O6 Rh2 Sr1 (P-31m, trigonal) | DFT-PBEsol (remark: doubtful) | GH 37.35 GPa | Hill Young's modulus EH 99.20 GPa | C11 212.6 GPa | C12 129.1 GPa | C13 57.59 GPa | C33 87.25 GPa
Al1 Ga1 In2 Ni12 (I4/mmm, tetragonal) | SevenNet-l3i5 (machine-learned potential) | GH 58.36 GPa | Hill Young's modulus EH 157.1 GPa | highest Γ-point phonon frequency of the simulation cell 305.2 cm^-1 | mixing enthalpy with respect to P4/mmm Ni6InGa and P4/mmm Ni6InAl 0.771 meV atom⁻¹ | isotropic Poisson ratio (VRH) 0.346 | longitudinal acoustic velocity (polycrystalline average) 5.316 km/s
N1 Ni2 Ti6 (C2/m, monoclinic) | PET-OMat-S (machine-learned potential) | GH 50.96 GPa | Hill Young's modulus EH 136.5 GPa | isotropic Poisson ratio (VRH) 0.339 | longitudinal acoustic velocity (polycrystalline average) 6.187 km/s | isotropic aggregate VS 3.053 km/s | elastic Debye temperature θD 422.1 K
C4 Mo1 Ta1 Zr2 (R3m, rhombohedral) | SevenNet-l3i5 (machine-learned potential) | GH 141.3 GPa | Hill Young's modulus EH 361.5 GPa | C11 458.0 GPa | C12 173.3 GPa | C13 198.7 GPa | C33 396.2 GPa
Al1 Co6 Fe3 In2 (Immm, orthorhombic) | MACE-MPA-0 (machine-learned potential) | GH 76.02 GPa | Hill Young's modulus EH 200.4 GPa | highest Γ-point phonon frequency of the simulation cell 347.1 cm^-1 | mixing enthalpy with respect to Fm-3m Co2FeAl and Fm-3m Co2FeIn 2.111 meV atom⁻¹ | isotropic Poisson ratio (VRH) 0.318 | longitudinal acoustic velocity (polycrystalline average) 5.817 km/s
Cu2 Fe1 Pd6 (Fmmm, orthorhombic) | MACE-MPA-0 (machine-learned potential) | GH 55.57 GPa | Hill Young's modulus EH 148.9 GPa | isotropic Poisson ratio (VRH) 0.340 | longitudinal acoustic velocity (polycrystalline average) 4.665 km/s | isotropic aggregate VS 2.297 km/s | elastic Debye temperature θD 315.7 K
Ag6 Ca3 Si1 Sn5 (Fmm2, orthorhombic) | PET-MAD-S 1.6 (machine-learned potential) | GH 18.40 GPa | Hill Young's modulus EH 50.02 GPa | highest Γ-point phonon frequency of the simulation cell 320.4 cm^-1 | mixing enthalpy with respect to I4/mmm CaAg2Si2 and I4/mmm CaAg2Sn2 11.63 meV atom⁻¹ | isotropic Poisson ratio (VRH) 0.359 | longitudinal acoustic velocity (polycrystalline average) 3.589 km/s
Ag1 O2 Rb1 (Cmcm, orthorhombic) | DFT-PBEsol | GH 13.67 GPa | Hill Young's modulus EH 35.74 GPa | isotropic Poisson ratio (VRH) 0.308 | longitudinal acoustic velocity (polycrystalline average) 3.322 km/s | isotropic aggregate VS 1.751 km/s | elastic Debye temperature θD 211.3 K
In1 Nb1 Ti2 (Cmcm, orthorhombic) | PET-OMat-S (machine-learned potential) | GH 48.77 GPa | Hill Young's modulus EH 128.2 GPa | isotropic Poisson ratio (VRH) 0.314 | longitudinal acoustic velocity (polycrystalline average) 5.112 km/s | isotropic aggregate VS 2.661 km/s | elastic Debye temperature θD 336.5 K
Co2 Ir1 Pt1 (P4/nmm, tetragonal) | MACE-MPA-0 (machine-learned potential) | GH 120.7 GPa | Hill Young's modulus EH 313.2 GPa | C11 366.5 GPa | C12 202.6 GPa | C13 201.9 GPa | C33 371.8 GPa
C1 N3 Ta2 V2 (P3m1, trigonal) | PET-OMat-S (machine-learned potential) | GH 42.06 GPa | Hill Young's modulus EH 118.2 GPa | C11 261.3 GPa | C12 172.5 GPa | C13 177.2 GPa | C33 288.3 GPa
Pb6S5 (C2/m) | PET-MAD-S 1.6 (machine-learned potential) | GH 20.32 GPa | Hill Young's modulus EH 52.58 GPa | isotropic Poisson ratio (VRH) 0.294 | longitudinal acoustic velocity (polycrystalline average) 3.000 km/s | isotropic aggregate VS 1.620 km/s | elastic Debye temperature θD 178.6 K
Pd4 Pt1 Ru1 Sc8 Zn2 (C2/m, monoclinic) | SevenNet-l3i5 (machine-learned potential) | GH 19.13 GPa | Hill Young's modulus EH 54.09 GPa | highest Γ-point phonon frequency of the simulation cell 229.8 cm^-1 | mixing enthalpy with respect to R-3m Sc4RuPd2Zn and R-3m Sc4PtPd2Zn -3.537 meV atom⁻¹ | isotropic Poisson ratio (VRH) 0.413 | longitudinal acoustic velocity (polycrystalline average) 4.325 km/s
Co2 Pt1 Si2 (P4/mbm, tetragonal) | MACE-MPA-0 (machine-learned potential) | GH 67.92 GPa | Hill Young's modulus EH 185.7 GPa | C11 326.2 GPa | C12 216.0 GPa | C13 167.3 GPa | C33 349.6 GPa
Ni13 Ti3 (P-6m2, hexagonal) | PET-OMat-S (machine-learned potential) | GH 82.68 GPa | Hill Young's modulus EH 217.2 GPa | C11 312.5 GPa | C12 147.2 GPa | C13 120.9 GPa | C33 348.2 GPa
La2CuZn4Al3 (P-4m2) | PET-OMat-S (machine-learned potential) | GH 34.37 GPa | Hill Young's modulus EH 88.87 GPa | C11 125.6 GPa | C12 32.13 GPa | C13 56.15 GPa | C33 102.9 GPa